DFT results

hexagonal lanthanum sesquioxide in P$\bar{3}$m1, complex of a Hf atom occupying a La lattice site and a Hf atom occupying a La lattice site (HfLa–HfLa), charge 0, on the O site with 4 La at 2.37 to 2.45 Å, atom: Hf with 5 O at 2.06 to 2.13 Å, part of the defect; HSE06 ΔSCF on r²SCAN geometries (remark: such values missed their lab check, which had only other elements; the frozen core may make Hf's shifts 10 to 20% too large); core-level Hf 4f binding-energy shift (relative to Hf on La's site at charge +1) -1.25 eV
bilayer of a-Hf$_{0.5}$Zr$_{0.5}$O$_2$ on top of a-SiO$_2$, Hf atom (bonded to 6 O at 1.98 to 2.17 Å; 4.1 Å from the defect's centre; 3.3 Å into the amorphous Hf0.5Zr0.5O2 from the interface) at interstitial H (charge +2; spin moment 1 μB; 5.0 Å into the amorphous Hf0.5Zr0.5O2 from the interface) in a stack; HSE06 ΔSCF (remark: atoms' shifts narrowly missed their lab check; one small model of the interface; the mean of any spin-split line; the frozen core made Hf's shifts 21% too large in test molecules); core-level Hf 4f binding-energy shift (relative to the mean line inside the amorphous Hf0.5Zr0.5O2 without the defect) 0.02 eV
m-hafnium(IV) oxide, complex of an O monovacancy and a Ba atom occupying a Hf lattice site (VO–BaHf), charge 0, on the O site with 3 Hf at 2.04 to 2.14 Å, atom: Hf with 6 O at 2.01 to 2.15 Å, 2.3 Å from the defect; HSE06 ΔSCF on r²SCAN geometries (remark: such values missed their lab check, which had only other elements; the frozen core may make Hf's shifts 10 to 20% too large); core-level Hf 4f binding-energy shift (relative to the perfect crystal) 0.34 eV
orthorhombic Hf$_{0.5}$Zr$_{0.5}$O$_2$ sandwiched between W(001) electrodes, Hf atom (bonded to 3 O at 2.03 to 2.10 Å, 2 W at 3.12 to 3.29 Å and 1 Hf at 3.39 Å; 2.3 Å from the defect's centre; 2.1 Å into the orthorhombic Hf0.5Zr0.5O2 from the electrode's outer plane that the polarization points towards) at an O vacancy (4.1 Å into the orthorhombic Hf0.5Zr0.5O2 from the electrode's outer plane that the polarization points towards) in a stack; r²SCAN ΔSCF (remark: atoms' shifts narrowly missed their lab check; one small model of the interface; the frozen core made Hf's shifts 21% too large in test molecules); core-level Hf 4f binding-energy shift (relative to the same atom without the defect) -0.39 eV
monoclinic HfO2(001) on amorphous SiO2, Hf atom (bonded to 5 O at 1.95 to 2.12 Å; 2.1 Å from the defect's centre; 1.7 Å into the monoclinic HfO2 from the interface) at an O vacancy (charge +2; 3.5 Å into the monoclinic HfO2 from the interface) in a stack; PBEsol ΔSCF on HSE06 geometries (remark: atoms' shifts narrowly missed their lab check; one small model of the interface; atoms move off their sites; the defect has rebonded away from its first site; the frozen core made Hf's shifts 21% too large in test molecules); core-level Hf 4f binding-energy shift (relative to the mean line inside the monoclinic HfO2 without the defect) 1.01 eV; initial-state part of the Hf 4f shift (relative to the mean line inside the monoclinic HfO2 without the defect) 0.92 eV; final-state (screening) part of the Hf 4f shift (relative to the mean line inside the monoclinic HfO2 without the defect) 0.09 eV
amorphous HfO2 on amorphous In3GaZn2O8, Hf atom (bonded to 5 O at 1.90 to 2.12 Å; 2.2 Å from the defect's centre; 1.6 Å into the amorphous HfO2 from the interface) at an O vacancy (charge +2; 0.5 Å into the amorphous In3GaZn2O8 from the interface) in a stack; HSE06 ΔSCF (remark: atoms' shifts narrowly missed their lab check; one small model of the interface; includes a wider rearrangement of the stack; the frozen core made Hf's shifts 21% too large in test molecules); core-level Hf 4f binding-energy shift (relative to the mean line inside the amorphous HfO2 without the defect) 0.31 eV
HfO2 on Si(001), Hf atom (bonded to 5 O at 1.95 to 2.19 Å; 3.7 Å from the defect's centre; 2.4 Å into the amorphous HfO2 from the interface) at a Si dangling bond (backed by three Si) (charge 0; spin moment 1 μB; 0.7 Å into the Si from the interface) in a stack; HSE06 ΔSCF (remark: atoms' shifts narrowly missed their lab check; one small model of the interface; the mean of any spin-split line; includes a move of the unpaired electrons, which photoemission may not show; the frozen core made Hf's shifts 21% too large in test molecules); core-level Hf 4f binding-energy shift (relative to the mean line inside the amorphous HfO2 without the defect) 0.11 eV
bilayer of a-HfO$_2$ on top of a-Al$_2$O$_3$, Hf atom (bonded to 5 O at 2.03 to 2.76 Å; 1.8 Å from the defect's centre; 0.5 Å into the amorphous HfO2 from the interface) at an O vacancy (charge -2; 0.5 Å into the amorphous HfO2 from the interface) in a stack; HSE06 ΔSCF (remark: atoms' shifts narrowly missed their lab check; one small model of the interface; includes a wider rearrangement of the stack; the frozen core made Hf's shifts 21% too large in test molecules); core-level Hf 4f binding-energy shift (relative to the same atom without the defect) -1.72 eV